At the GGA-PBEsol level, a (100)-oriented surface of In4GaP4As in Imm2, orthorhombic (6.2 Å film) shows a surface energy of 0.72 J/m2.

At the GGA-PBEsol level, a (11-20)-oriented surface of CaLaPd4Ge2 in P-6m2, hexagonal (4.3 Å film) shows a surface energy of 1.03 J/m2.

According to SevenNet-0 (machine-learned potential), the (010) surface of CrRh2 in Cmcm (6.8 Å film) has a surface energy of 2.29 J/m2.

At the GGA-PBEsol level, a (10-10)-oriented surface of CoSn in P63/mmc, hexagonal (6.7 Å film) shows a surface energy of 1.42 J/m2.